Computed values

- tetragonal CeNBr (P4/nmm): r2SCAN meta-GGA net moment 0.00 μB per atom
- tetragonal potassium platinum fluoride (K₂PtF₄) (P4/mmm): r²SCAN+rVV10 net moment 0.00 μB per atom
- tetragonal Zn₄Ni₂GeO₈ (I4/mmm): DFT (PBEsol) net moment 0.00 μB per atom
- orthorhombic Cs₂RuH₆Te (Imm2): r2SCAN meta-GGA net moment 0.00 μB per atom
- cubic beryllium germanide (Be₂Ge) (Fm-3m): DFT (PBE) net moment 0.00 μB per atom
- tetragonal lanthanum gallium silicide (LaGaSi) (I4₁md): r2SCAN meta-GGA net moment 0.00 μB per atom
- rhombohedral Y-Mg-Fe-Co compound YMgFe₃Co (R3m): r2SCAN meta-GGA net moment 1.36 μB per atom
- Mg3CdS4 (Pm): HSEsol net moment 0.00 μB per atom